DFT results

H atom elimination from BH2Br upon gas-phase electron capture to leave the BHBr⁻ anion
functional: CCSD(T)//ωB97X-D3(BJ)
remark: not checked against measurements
thermodynamic threshold (T = 0 K): 3.47 eV

the gas-phase dissociative ionization e⁻ + C6H5F → Ph⁺ + F + 2 e⁻, parent molecule: fluorobenzene
functional: B2GP-PLYP-D3(BJ)//ωB97X-D3(BJ)
remark: this method's mean absolute error is over its lab check's limit
thermodynamic threshold (T = 0 K): 13.57 eV

dissociative electron attachment to gas-phase PHCl2 yielding H⁻ and PCl2
functional: CCSD(T)//ωB97X-D3(BJ)
remark: not checked against measurements
thermodynamic threshold (T = 0 K): 2.34 eV

NH2⁻ + RuCl2 fragmentation channel in DEA to gaseous RuCl2(NH2)
functional: ωB97M-V//ωB97X-D3(BJ)
remark: not checked against measurements
thermodynamic threshold (T = 0 K): 1.51 eV

dissociative electron attachment to gas-phase RuHF2 yielding H⁻ and RuF2
functional: ωB97M-V//ωB97X-D3(BJ)
remark: not checked against measurements
thermodynamic threshold (T = 0 K): 1.55 eV

gas-phase ion-pair formation e⁻ + GeMe2(iPr) → GeMe2⁻ + iPr⁺ + e⁻
functional: ωB97M-V//ωB97X-D3(BJ)
remark: not checked against measurements
thermodynamic threshold (T = 0 K): 8.48 eV

gas-phase dissociative electron attachment e⁻ + C5F10O → (CF3)2CFCO⁻ (as loosely held pieces) + CF3, parent molecule: perfluoro(3-methyl-2-butanone)
functional: r2SCAN-D4//ωB97X-D3(BJ)
remark: not checked against measurements
thermodynamic threshold (T = 0 K): 0.90 eV

gas-phase ScCl3⁺ production via e⁻ + ScCl3(OH2) → ScCl3⁺ + H2O + 2e⁻
functional: r2SCAN-D4//ωB97X-D3(BJ)
remark: not checked against measurements
thermodynamic threshold (T = 0 K): 11.88 eV

the gas-phase dissociative ionization e⁻ + WO2I2 → WO2I⁺ + I + 2 e⁻
functional: PBE0-D3(BJ)//ωB97X-D3(BJ)
remark: not checked against measurements
thermodynamic threshold (T = 0 K): 12.36 eV

dissociative electron attachment to gas-phase BH(CO) yielding H⁻ and B(CO)
functional: ωB97M-V//ωB97X-D3(BJ)
remark: not checked against measurements
thermodynamic threshold (T = 0 K): 3.76 eV

electron-impact ion-pair formation from gas-phase Sr(OH)2 yielding Sr(OH)⁺ and OH⁻
functional: PBE0-D3(BJ)//ωB97X-D3(BJ)
remark: not checked against measurements
thermodynamic threshold (T = 0 K): 7.78 eV

dissociative electron attachment to gas-phase NCl2Br yielding Cl⁻ and NClBr
functional: PBE0-D3(BJ)//ωB97X-D3(BJ)
remark: not checked against measurements
thermodynamic threshold (T = 0 K): -2.09 eV

reaction HOI(g) + e⁻ → IO⁺(g) + H(g) + 2e⁻
functional: r2SCAN-D4//ωB97X-D3(BJ)
remark: not checked against measurements
thermodynamic threshold (T = 0 K): 13.51 eV

gas-phase dissociative ionization e⁻ + AlMe3(C2H4) → AlMe2(C2H4)⁺ + CH3 + 2 e⁻
functional: r2SCAN-D4//ωB97X-D3(BJ)
remark: not checked against measurements
thermodynamic threshold (T = 0 K): 8.76 eV

gas-phase dissociative ionization e⁻ + SiCl(NHMe) → SiCl + NHMe⁺ (rearranged) + 2 e⁻
functional: B2GP-PLYP-D3(BJ)//ωB97X-D3(BJ)
remark: not checked against measurements
thermodynamic threshold (T = 0 K): 10.23 eV

gas-phase dissociative electron attachment e⁻ + MoCpH(CO) → MoCpH⁻ + CO
functional: ωB97M-V//ωB97X-D3(BJ)
remark: not checked against measurements
thermodynamic threshold (T = 0 K): 0.83 eV

gas-phase ion-pair formation e⁻ + SbH2Me → SbHMe⁺ + H⁻ + e⁻
functional: B2GP-PLYP-D3(BJ)//ωB97X-D3(BJ)
remark: not checked against measurements
thermodynamic threshold (T = 0 K): 10.19 eV

the gas-phase dissociative electron attachment e⁻ + AlMe2(iBu) → AlMe2⁻ + iBu
functional: ωB97M-V//ωB97X-D3(BJ)
remark: not checked against measurements
thermodynamic threshold (T = 0 K): 2.54 eV

gas-phase dissociative electron attachment e⁻ + SiH3(OMe) → SiH2(OMe) + H⁻
functional: r2SCAN-D4//ωB97X-D3(BJ)
remark: not checked against measurements
thermodynamic threshold (T = 0 K): 3.04 eV

the gas-phase dissociative electron attachment e⁻ + HfMeCl3 → HfCl3⁻ + CH3
functional: CCSD(T)//ωB97X-D3(BJ)
remark: not checked against measurements
thermodynamic threshold (T = 0 K): 1.89 eV

gas-phase dissociative ionization e⁻ + RuMe2 → RuMe + CH3⁺ + 2 e⁻
functional: PBE0-D3(BJ)//ωB97X-D3(BJ)
remark: not checked against measurements
thermodynamic threshold (T = 0 K): 12.27 eV

reaction MoO2H2(g) + e⁻ → Mo(O)H2⁺(g) + O(g) + 2e⁻
functional: ωB97M-V//ωB97X-D3(BJ)
remark: not checked against measurements
thermodynamic threshold (T = 0 K): 14.61 eV

gas-phase dissociative electron attachment e⁻ + i-Si4H10 → Si(SiH3)3 + H⁻
functional: PBE0-D3(BJ)//ωB97X-D3(BJ)
remark: not checked against measurements
thermodynamic threshold (T = 0 K): 2.81 eV

gas-phase ion-pair formation e⁻ + InH3(NHMe2) → InH3⁻ + HNMe2⁺ + e⁻
functional: ωB97M-V//ωB97X-D3(BJ)
remark: not checked against measurements
thermodynamic threshold (T = 0 K): 8.57 eV